{"formula": "GaBr3⁻/GaBr3(thf) DEA channel (gas phase, intact THF as the neutral fragment)", "case": "thf: tetrahydrofuran", "xc": "ωB97M-V//ωB97X-D3(BJ)", "remark": "not checked against measurements", "thermochemical threshold at 0 K [eV]": -0.87}
{"formula": "gas-phase ion-pair formation e⁻ + iPr → CMe2⁺ + H⁻ + e⁻", "case": "parent molecule: isopropyl radical", "xc": "ωB97M-V//ωB97X-D3(BJ)", "remark": "not checked against measurements", "thermochemical threshold at 0 K [eV]": 11.08}
{"formula": "electron-induced heterolytic cleavage WH2F → WHF⁺ + H⁻ in the gas phase", "xc": "B2GP-PLYP-D3(BJ)//ωB97X-D3(BJ)", "remark": "not checked against measurements", "thermochemical threshold at 0 K [eV]": 10.73}
{"formula": "gas-phase ion-pair formation e⁻ + AlMe2(NMe2) → AlMe(NMe2)⁺ + CH3⁻ + e⁻", "xc": "B2GP-PLYP-D3(BJ)//ωB97X-D3(BJ)", "remark": "not checked against measurements", "thermochemical threshold at 0 K [eV]": 9.74}
{"formula": "electron-induced breakup of a free Fe(C6H6) molecule into atomic iron, the C6H6⁺ cation and 2 outgoing electrons", "xc": "B2GP-PLYP-D3(BJ)//ωB97X-D3(BJ)", "remark": "not checked against measurements", "thermochemical threshold at 0 K [eV]": 9.32}
{"formula": "electron-induced heterolytic cleavage InHF → InH⁺ + F⁻ in the gas phase", "xc": "B2GP-PLYP-D3(BJ)//ωB97X-D3(BJ)", "remark": "not checked against measurements", "thermochemical threshold at 0 K [eV]": 8.14}
{"formula": "gas-phase dissociative electron attachment e⁻ + Al(iBu)3 → Al(iBu)2 + iBu⁻", "xc": "ωB97M-V//ωB97X-D3(BJ)", "remark": "not checked against measurements", "thermochemical threshold at 0 K [eV]": 3.46}
{"formula": "gas-phase dissociative ionization e⁻ + Ir(iPr-amd)(CO)2 → Ir(iPr-amd)(CO)⁺ + CO + 2 e⁻", "case": "iPr-amd: N,N'-diisopropylacetamidinato", "xc": "r²SCAN-D4//ωB97X-D3(BJ)", "remark": "not checked against measurements", "thermochemical threshold at 0 K [eV]": 9.62}
{"formula": "gas-phase dissociative ionization e⁻ + In(NMe3) → In⁺ + NMe3 + 2 e⁻", "xc": "CCSD(T)//ωB97X-D3(BJ)", "remark": "not checked against measurements", "thermochemical threshold at 0 K [eV]": 6.14}
{"formula": "gas-phase dissociative electron attachment e⁻ + Sc(SiMe3)Cl2 → Sc(SiMe3)Cl⁻ + Cl", "xc": "r²SCAN-D4//ωB97X-D3(BJ)", "remark": "not checked against measurements; a ground state's spin is unsure", "thermochemical threshold at 0 K [eV]": 4.10}
{"formula": "dissociative attachment of a free electron to LaOBr (gas phase, products LaO⁻ and Br)", "xc": "CCSD(T)//ωB97X-D3(BJ)", "remark": "not checked against measurements", "thermochemical threshold at 0 K [eV]": 3.17}
{"formula": "AlH⁺ + PH3 + 2e⁻ channel in electron ionization of gas-phase AlH(PH3)", "xc": "CCSD(T)//ωB97X-D3(BJ)", "remark": "not checked against measurements", "thermochemical threshold at 0 K [eV]": 8.50}
{"formula": "the gas-phase dissociative ionization e⁻ + TaCl2Br3 → TaCl2Br2⁺ + Br + 2 e⁻", "xc": "ωB97M-V//ωB97X-D3(BJ)", "remark": "not checked against measurements", "thermochemical threshold at 0 K [eV]": 9.83}
{"formula": "gas-phase dissociative electron attachment e⁻ + Nb(O)Me3 → Nb(O)Me2⁻ + CH3", "xc": "PBE0-D3(BJ)//ωB97X-D3(BJ)", "remark": "not checked against measurements; a ground state's spin is unsure", "thermochemical threshold at 0 K [eV]": 2.05}
{"formula": "the gas-phase ion-pair formation e⁻ + Ru(CO)3(tBu-dad) → Ru(CO)2(tBu-dad)⁻ + CO⁺ + e⁻", "case": "tBu-dad: 1,4-di-tert-butyl-1,4-diazabutadiene", "xc": "ωB97M-V//ωB97X-D3(BJ)", "remark": "not checked against measurements", "thermochemical threshold at 0 K [eV]": 13.76}
{"formula": "gas-phase dissociative ionization e⁻ + ZnMe2(OMe2) → ZnMe(OMe2) + CH3⁺ + 2 e⁻", "xc": "ωB97M-V//ωB97X-D3(BJ)", "remark": "not checked against measurements", "thermochemical threshold at 0 K [eV]": 12.98}
{"formula": "ionizing collision of an electron with a free WOCl4 molecule producing WCl4 + O⁺ + 2e", "xc": "B2GP-PLYP-D3(BJ)//ωB97X-D3(BJ)", "remark": "not checked against measurements", "thermochemical threshold at 0 K [eV]": 20.04}
{"formula": "electron-induced heterolytic cleavage InHFCl → InHCl⁺ + F⁻ in the gas phase", "xc": "CCSD(T)//ωB97X-D3(BJ)", "remark": "not checked against measurements", "thermochemical threshold at 0 K [eV]": 8.89}
{"formula": "gas-phase ion-pair formation e⁻ + CoCl2(py) → CoCl(py)⁺ + Cl⁻ + e⁻", "case": "py: pyridine", "xc": "B2GP-PLYP-D3(BJ)//ωB97X-D3(BJ)", "remark": "not checked against measurements", "thermochemical threshold at 0 K [eV]": 7.04}
{"formula": "electron-induced heterolytic cleavage TaHF → TaH⁺ + F⁻ in the gas phase", "xc": "CCSD(T)//ωB97X-D3(BJ)", "remark": "not checked against measurements; a ground state's spin is unsure", "thermochemical threshold at 0 K [eV]": 10.27}
{"formula": "gas-phase ion-pair formation e⁻ + iBu → CH3CH(CH)CH3⁺ (rearranged) + H⁻ + e⁻", "case": "parent molecule: isobutyl radical", "xc": "PBE0-D3(BJ)//ωB97X-D3(BJ)", "remark": "not checked against measurements", "thermochemical threshold at 0 K [eV]": 9.50}
{"formula": "the gas-phase dissociative ionization e⁻ + InHFCl → InHF⁺ + Cl + 2 e⁻", "xc": "B2GP-PLYP-D3(BJ)//ωB97X-D3(BJ)", "remark": "not checked against measurements", "thermochemical threshold at 0 K [eV]": 11.55}
{"formula": "e + YHCl2 → H + YCl2+ + 2e (dissociative ionization, gas phase)", "xc": "B2GP-PLYP-D3(BJ)//ωB97X-D3(BJ)", "remark": "not checked against measurements", "thermochemical threshold at 0 K [eV]": 9.48}
{"formula": "electron-induced heterolytic cleavage TeCl(SH) → Te(SH)⁺ + Cl⁻ in the gas phase", "xc": "PBE0-D3(BJ)//ωB97X-D3(BJ)", "remark": "not checked against measurements; a ground state's spin is unsure", "thermochemical threshold at 0 K [eV]": 7.59}
{"formula": "the gas-phase ion-pair formation e⁻ + Ru(NH3) → Ru⁻ + NH3⁺ + e⁻", "xc": "PBE0-D3(BJ)//ωB97X-D3(BJ)", "remark": "not checked against measurements; a ground state's spin is unsure; an atom's spin-orbit lowering may be too small", "thermochemical threshold at 0 K [eV]": 9.65}
{"formula": "gas-phase dissociative ionization e⁻ + HfEtCl2 → HfCl2 + C2H5⁺ + 2 e⁻", "xc": "B2GP-PLYP-D3(BJ)//ωB97X-D3(BJ)", "remark": "not checked against measurements; spin-contaminated", "thermochemical threshold at 0 K [eV]": 11.00}
{"formula": "the gas-phase dissociative electron attachment e⁻ + CFBr2 → CBr2⁻ + F", "xc": "PBE0-D3(BJ)//ωB97X-D3(BJ)", "remark": "not checked against measurements", "thermochemical threshold at 0 K [eV]": 2.35}
{"formula": "e + Mo(O)HCl → H + MoOCl+ + 2e (dissociative ionization, gas phase)", "xc": "CCSD(T)//ωB97X-D3(BJ)", "remark": "not checked against measurements; some of this molecule's thresholds have a large triples correction", "thermochemical threshold at 0 K [eV]": 11.24}
{"formula": "gas-phase dissociative electron attachment e⁻ + GaMeI2 → GaMeI + I⁻", "xc": "r²SCAN-D4//ωB97X-D3(BJ)", "remark": "not checked against measurements", "thermochemical threshold at 0 K [eV]": 0.04}
{"formula": "gas-phase dissociative ionization e⁻ + Hf(NMe2)3(NEtMe) → Hf(NMe2)2(NEtMe)⁺ + NMe2 + 2 e⁻", "xc": "ωB97M-V//ωB97X-D3(BJ)", "remark": "not checked against measurements", "thermochemical threshold at 0 K [eV]": 9.38}
{"formula": "gas-phase ion-pair formation e⁻ + BH(OtBu) → B(OtBu)⁺ (as loosely held pieces) + H⁻ + e⁻", "xc": "CCSD(T)//ωB97X-D3(BJ)", "remark": "not checked against measurements", "thermochemical threshold at 0 K [eV]": 9.82}
{"formula": "dissociative electron ionisation of isolated GeH(NH2)3 (products: GeH(NH2)2, NH2⁺, 2 e⁻)", "xc": "ωB97M-V//ωB97X-D3(BJ)", "remark": "not checked against measurements", "thermochemical threshold at 0 K [eV]": 14.81}